At the WC level, a neutral Se antisite on the Te site (site 2 of 3) in Hg6SeTe5 (space group P2) (24-atom supercell, elemental reference states) (remark: doubtful: it includes the strain energy of another functional's geometry) shows a formation energy of 0.06 eV.
According to r2SCAN, a neutral Nb vacancy (site 3 of 3) in C2N3Nb3V2 (space group P3m1) (40-atom supercell, elemental reference states) has a formation energy of 3.80 eV.
At the PET-OMat-S (machine-learned potential) level, a neutral Ga antisite on the Ti site in Ga5Ti2 (space group P4/mbm) (in the gallium-rich limit, using a cell of 42 atoms) shows a formation energy of 0.15 eV.
At the PET-OMat-S (machine-learned potential) level, a neutral Pt vacancy in PtRu (space group R-3m) (in the platinum-rich limit, using a cell of 32 atoms) shows a formation energy of 1.61 eV.
According to vdW-DF-C09, a neutral Al vacancy (9-fold site) in Ir2Cu3Al3 (space group P3m1) (32-atom cell, from the pure elements) (remark: doubtful: it includes the strain energy of another functional's geometry) has a formation energy of 2.30 eV.
At the PBEsol level, a neutral H interstitial defect in Co2Hf3Ni2Si5 (space group Pmm2) (24-atom supercell, elemental reference states) shows a formation energy of 0.01 eV.
According to r2SCAN+D3(BJ), a neutral H interstitial in vacancy-ordered double perovskite Rb2ZrCl6 (space group Fm-3m) (36-atom cell, from the pure elements) has a formation energy of 2.50 eV.
At the r2SCAN level, a neutral Te vacancy (5-fold site) in CaLa6Te8 (space group I4/mmm) (30-atom cell, from the pure elements) shows a formation energy of 4.58 eV.
At the SCAN level, a neutral Zn vacancy (next to 4 S) in Mg2Zn3S4Se (space group Cm) (30-atom cell, from the pure elements) (remark: doubtful: it includes the strain energy of another functional's geometry) shows a formation energy of 4.73 eV.
At the r2SCAN level, a neutral Nb antisite on the Ti site (site 1 of 2) in C5Nb2Ti3 (space group C2/m) (30-atom supercell, elemental reference states) shows a formation energy of 0.75 eV.
At the PET-OMat-S (machine-learned potential) level, a neutral He interstitial defect in β-Hg (space group I4/mmm) (32-atom supercell, elemental reference states) shows a formation energy of 0.34 eV.
According to PET-OMat-S (machine-learned potential), a neutral S vacancy (next to 1 Ge and 2 Sb) in Ge2SbS3 (space group P-1) (36-atom cell, from the pure elements) (remark: doubtful: it includes the strain energy of another functional's geometry) has a formation energy of 1.07 eV.
At the PET-OMat-S (machine-learned potential) level, a neutral Nb-on-Ta antisite (site 1 of 2) in HfTa2Nb5N8 (space group P1) (32-atom cell, from the pure elements) shows a formation energy of -0.01 eV.
At the MS1 level, a neutral Ni antisite on the Fe site in AlCoFeNi (space group F-43m) (32-atom supercell, elemental reference states) (remark: doubtful: it includes the strain energy of another functional's geometry) shows a formation energy of 0.18 eV.
According to r2SCAN+SOC, a neutral Cu vacancy (next to 1 Au and 11 Cu) in AuCu4 (space group Immm) (35-atom cell, Cu-rich) (remark: doubtful: it includes the strain energy of another functional's geometry) has a formation energy of 1.16 eV.
According to BEEF-vdW, a neutral B interstitial defect in N2PZr4 (space group Cmcm) (28-atom supercell, elemental reference states) (remark: doubtful: it includes the strain energy of another functional's geometry) has a formation energy of 1.12 eV.
According to HSE06, a neutral La vacancy in La2ScFeO6 (space group P-1) (30-atom cell, from the pure elements) (remark: not the ground state; doubtful: it includes the strain energy of another functional's geometry) has a formation energy of 11.88 eV.
At the LDA level, a neutral Bi vacancy in BiGaGe2Te5 (space group R3m) (36-atom supercell, elemental reference states) (remark: doubtful: it includes the strain energy of another functional's geometry) shows a formation energy of 1.70 eV.
According to PET-OMAD-S (machine-learned potential), a neutral Te vacancy (site 3 of 4) in Ge3SeSn2Te4 (space group Cm) (30-atom supercell, elemental reference states) (remark: doubtful: it includes the strain energy of another functional's geometry) has a formation energy of 2.01 eV.
At the SevenNet-0+D3(BJ) (machine-learned potential) level, a neutral Tl vacancy in Rb4TlF5 (space group I4) (40-atom cell, from the pure elements) shows a formation energy of 1.54 eV.
At the PET-OMat-S (machine-learned potential) level, a neutral In vacancy (site 2 of 4) in AlIn2PSb2 (space group P3m1) (48-atom supercell, elemental reference states) shows a formation energy of 2.03 eV.
At the r2SCAN+D3(BJ) level, a neutral O interstitial defect in ordered HfS0.2Se1.8 (space group P3m1) (45-atom supercell, elemental reference states) (remark: doubtful) shows a formation energy of -1.60 eV.
At the PBEsol level, a neutral Pt vacancy in IrPtGe2 (space group P21/m) (32-atom cell, from the pure elements) shows a formation energy of 1.75 eV.
At the r2SCAN level, a neutral Pb vacancy in O5PbTi2 (space group Pmmn) (32-atom supercell, elemental reference states) shows a formation energy of 4.39 eV.